Calculated properties

Formula  Space group  System  Functional  Remark  Quadrupole coupling eQVzz/h of ²⁷Al [MHz]  Net spin on the atom (in its Voronoi cell) [electrons]
wurtzite aluminium nitride  P63mc  Al-site Mg (MgAl), charge 0, spin 1/2, about C3v symmetry, nucleus: Al with 4 N at 1.89 to 1.90 Å, 4.24 Å from the atom with the most spin, mean of 6 alike  r2SCAN on HSE06 geometries  -  1.43  0.001
theta-aluminum(III) oxide  -  H in an interstitial position (H_i), charge 0, spin 1/2, about Cs symmetry, nucleus: Al with 6 O at 1.85 to 2.01 Å, 4.01 Å from the atom with the most spin, mean of 2 alike  PBEsol on HSE06 geometries  this charge is never the stable one  2.97  0.006